First-principles data

Task: estimate the OFR2 result for chalcopyrite AgAlS$_2$ (No. 122).
Answer: computed largest energy gap near the Fermi level 2.021 eV and computed energy of the lowest unoccupied state relative to the highest occupied state 2.021 eV
When it is measured, the band gap is 3.13 eV (chalcopyrite).

Task: estimate the r²SCAN0 result for Si substituting for Al in AlB2N3 (P63mc) (12.5% Si).
Answer: computed largest energy gap near the Fermi level 4.625 eV, computed energy of the lowest unoccupied state relative to the highest occupied state 0.000 eV, total spin moment m$_s$ of the cell 1 μ_B and maximum spin magnetic moment on a single atom 0.051 μ_B

Q: What does HSE06 hybrid DFT give for Al substituting for Cd in Rb2CdSbH (P21/m) (1 in 6)?
A: The computed largest energy gap near the Fermi level is 1.048 eV, the computed energy of the lowest unoccupied state relative to the highest occupied state is 1.048 eV, the total spin moment m$_s$ of the cell is 1 μ_B and the maximum spin magnetic moment on a single atom is 0.045 μ_B.

Task: estimate the HSE06 hybrid DFT result for Ba$_2$LaNbO$_6$ (No. 12).
Answer: computed largest energy gap near the Fermi level 4.601 eV and computed energy of the lowest unoccupied state relative to the highest occupied state 4.601 eV